Computed values

## amorphous-phase InGaZnO4, O atom (bonded to 1 In, 1 Ga and 1 Zn; 3.66 Å from the defect) at an O vacancy (charge 0; the missing O was bonded to 2 Ga and 2 Zn; nearest metals Ga at 1.4 Å, Zn at 1.6 Å, Zn at 2.3 Å, Ga at 2.4 Å and Zn at 3.5 Å)
r²SCAN results
remark: such values missed their lab check; a learned potential made the glass
oxygen-17 quadrupolar coupling C_Q: 4.97 MHz
η (EFG): 0.51

## amorphous SiO2 film surface with an areal OH density of 4.1/nm², reaction Ru(tmm)(CO)3 → Ru(tmm)(CO)2* + CO (Ru(tmm)(CO)3 = tricarbonyl(trimethylenemethane)ruthenium) at a full inhibitor layer of methanesulfonic acid (bound by MeSO3H + OH* → CH3SO3* + H2O; 3.4 per nm²), less one molecule per cell,, lateral cell area: 1.45 nm²
r2SCAN+rVV10 results
remark: one patch of a glass that a learned potential made; the slab has a lower form
q_Bader of the reacting O atom at the transition state: -1.67 e
q_Bader of the reacting Ru atom at the transition state: 0.84 e
q_Bader of the reacting C atom at the transition state: 1.22 e